DFT results

Calculations on intermetallic MnPd₆Pt₂ in C2/m with r²SCAN yield a density of states at the Fermi level with spin-orbit coupling of 1.35 per eV per atom.
Calculations on barium titanium niobium oxide (Ba₃Ti₂NbO₉) in P3̄m1 with r2SCAN+U yield a computed band gap of 0.00 eV.
With r2SCAN+U, we obtain for BiMg30VO32 in P4/mmm an electric field gradient (EFG) V_zz at bismuth nuclei of -165 ×10²¹ V/m², an EFG asymmetry parameter η at the Bi site of 0.00, an absolute value of eQV_zz/h at the bismuth nucleus of 1681 MHz, a highest ν_NQR(Bi) of 280 MHz, an electric field gradient (EFG) V_zz at vanadium nuclei of 1.54 ×10²¹ V/m² and an EFG asymmetry parameter η at the V site of 0.00.
Calculations on zirconium titanium palladium arsenide (Zr₂TiPd₄As₄) in Pm with r²SCAN yield an enthalpy of formation of -0.87 eV/atom.
Calculations on intermetallic AuZn₇ in Fm3̄m with r²SCAN yield an enthalpy of formation of -0.03 eV/atom.
Calculations on intermetallic FeCoRh₂ in I4̄m2 with r²SCAN yield a real part of the dielectric function at 633 nm of -3.7 and an ε″(633 nm) of 36.
Calculations on intermetallic Y₂PtGa₁₀ in I4/mmm with r²SCAN yield an enthalpy of formation of -0.49 eV/atom.
With r²SCAN, we obtain for intermetallic Ti₂NbPt₃ in Imma a 11 component of the elastic stiffness tensor in Voigt notation of 286 GPa, a 12 component of the elastic stiffness tensor in Voigt notation of 162 GPa, a 13 component of the elastic stiffness tensor in Voigt notation of 191 GPa, a 22 component of the elastic stiffness tensor in Voigt notation of 373 GPa, a 23 component of the elastic stiffness tensor in Voigt notation of 164 GPa and a 33 component of the elastic stiffness tensor in Voigt notation of 290 GPa.